Simulation summary

| Compound | Space group | System | Functional | Surface energy per unit area [J/m2] |
|---|---|---|---|---|
| NbFe₆Ge₆ (niobium iron germanide) | P6/mmm, No. 191 | (10-11) surface plane, 3.8 Å thick film | PET-OMat-S (machine-learned potential) | 1.23 |